First-principles data

compound  symmetry  system  method  log10 of Na's tracer diffusion coefficient (or its upper limit) at 600 K with 2% of its sites empty, in dynamics under a universal potential [cm²/s]  log10 of Na's ionic conductivity (or its upper limit) at 600 K with 2% of its sites empty, in dynamics under a universal potential [S/cm]  activation energy of Na's diffusion with 2% of its sites empty, in dynamics under a universal potential [eV]
Na3YBr6  Fddd  element: Na, temperature: 600, vacancies: 2  PET-MAD, by classical dynamics  -5.31  -0.57  0.36
KNaHgO2  P4/nmm  element: Na, temperature: 600, vacancies: 2  PET-MAD, by classical dynamics  -6.75  -2.26  0.22
Na2WO4  Fddd  element: Na, temperature: 600, vacancies: 2  PET-MAD, by classical dynamics  -6.19  -1.23  0.23